{"formula": "Cl₆Na₂PbSr", "sg": "R3", "case": "neutral H in an interstitial position (Hᵢ), vs. pure elements, 40 atoms/cell", "xc": "HSE06", "remark": "doubtful: it includes the strain energy of another functional's geometry", "formation energy [eV]": 2.82}
{"formula": "Al₄PSb₃", "sg": "R3m", "case": "neutral missing Sb atom (V_Sb) (site 3 of 3), vs. pure elements, 32 atoms/cell", "xc": "r2SCAN+D4", "remark": "doubtful: it includes the strain energy of another functional's geometry", "formation energy [eV]": 3.96}
{"formula": "WMoGe2Si2", "sg": "P4/mmm", "case": "(110) surface, 9.2 Å film", "xc": "r2SCAN+SOC", "work function [eV]": 4.31}
{"formula": "CoGe₄Ir₂PtSi₄", "sg": "P2/m", "xc": "LDA", "density of states within about 0.4 eV of the Fermi level [states/eV per atom]": 0.316}
{"formula": "Cu₄Ni₃PtSc₄Sn₄", "sg": "P4̄3m", "xc": "r²SCAN", "density of states within about 0.4 eV of the Fermi level [states/eV per atom]": 0.369, "energy of mixing from ScPtCuSn and ScNiCuSn in the F-43m structure [meV/atom]": 3.140}
{"formula": "Al₃Ba₂GaO₈", "sg": "P3", "xc": "WC", "remark": "doubtful: it includes the strain energy of another functional's geometry", "formation energy [eV/atom]": -2.82}
{"formula": "TaNbRu3Co3", "sg": "P-4m2", "xc": "PBEsol", "formation energy [eV/atom]": -0.19}
{"formula": "Mn2FeSn", "sg": "F-43m", "case": "(110) surface, 8.4 Å film", "xc": "HSE06", "work function [eV]": 4.13}
{"formula": "CuRhSe₄", "sg": "P2/m", "case": "(100) face, 9.6 Å slab", "xc": "r2SCAN+SOC", "theoretical band gap [eV]": 0.00}
{"formula": "Ag₄CaPd₂", "sg": "I4/mmm", "case": "neutral missing Ag atom (V_Ag), vs. pure elements, 28 atoms/cell", "xc": "r2SCAN+D3(BJ)+SOC", "remark": "doubtful: it includes the strain energy of another functional's geometry", "formation energy [eV]": 0.82}
{"formula": "LiPd2", "sg": "Fd-3m", "case": "neutral Pd-on-Li antisite, 24-atom cell", "xc": "WC", "density of states within about 0.4 eV of the Fermi level [states/eV per atom]": 0.625}
{"formula": "PSZr", "sg": "C2/m", "xc": "SOGGA", "density of states within about 0.4 eV of the Fermi level [states/eV per atom]": 0.193}
{"formula": "CaZnSbH", "sg": "R3m", "case": "(11-20) surface, 6.4 Å film", "xc": "SevenNet-l3i5+D3(BJ) (machine-learned potential)", "surface energy [J/m2]": 0.65}
{"formula": "BaSrPtGe", "sg": "R3m", "case": "(11-20) surface, 4.4 Å film", "xc": "HSE06", "remark": "doubtful: it includes the strain energy of another functional's geometry", "surface energy [J/m2]": 0.56}
{"formula": "Hf2Ru", "sg": "P4/mmm", "xc": "r²SCAN", "volume [Å³/atom]": 18.6}
{"formula": "PbSnSe2", "sg": "P4/nmm", "case": "(100) surface, 6.5 Å film", "xc": "PET-MAD-S 1.6 (machine-learned potential)", "surface energy [J/m2]": 0.45}